Simulation summary

According to HSE, Cl on C's site in 4H-SiC (space group P63mc) (4H polytype, charge +2, spin 1/2, on the hexagonal site of C, about Cs symmetry, nucleus: C with 4 Si at 1.83 to 1.91 Å, 1.83 Å from the atom with the most spin) has a principal ¹³C hyperfine value (smallest in size) of 24.9 MHz, a principal ¹³C hyperfine value (middle in size) of 25.1 MHz, a principal ¹³C hyperfine value (largest in size) of 30.0 MHz and a core-polarization part of the isotropic ¹³C hyperfine coupling of 0.20 MHz.